SrIF (strontium fluoride iodide) in P4/nmm | r²SCAN + SOC | Eg (r2SCAN+SOC) 4.69 eV
TlPO3 (thallium(I) metaphosphate) in P-42_1c | r²SCAN + SOC | Eg (r2SCAN+SOC) 3.62 eV
NaAlSiS4 in Cmcm | r²SCAN + SOC | Eg (r2SCAN+SOC) 2.85 eV
GeAs2Te4 in R-3m | r²SCAN + SOC | Eg (r2SCAN+SOC) 0.10 eV
K2(H6TeO6)(SeO4) (potassium selenate tellurate) in C2/c | r²SCAN + SOC | Eg (r2SCAN+SOC) 4.47 eV
rubidium indium tin chloride (RbInSnCl6) in P312 | r²SCAN + SOC | Eg (r2SCAN+SOC) 3.06 eV
KRhF4 in P21/c | r²SCAN + SOC | Eg (r2SCAN+SOC) 1.32 eV
CuInIBr3 in P1 | r²SCAN + SOC | Eg (r2SCAN+SOC) 1.44 eV
rubidium mercury chloride (RbHg3Cl7) in C2/m | r²SCAN + SOC | Eg (r2SCAN+SOC) 2.63 eV
HgTi(AsO4)2 in C2/m | r²SCAN + SOC | Eg (r2SCAN+SOC) 2.79 eV
C9H10ClNO2 in P-1 | r²SCAN + SOC | Eg (r2SCAN+SOC) 2.22 eV
copper magnesium sulfide (Cu2MgS2) in P-3m1 | r²SCAN + SOC | Eg (r2SCAN+SOC) 1.36 eV